Computed values

When ordered HgBe₂S₁.₅Se₁.₅ [P3m1] is calculated with r²SCAN (remark: without LO-TO splitting), the top zone-centre optical mode is 645 cm-1. We ran HSE on AgInTe₂O₈ [C2/m] and found that its calculated E_gap is 1.95 eV.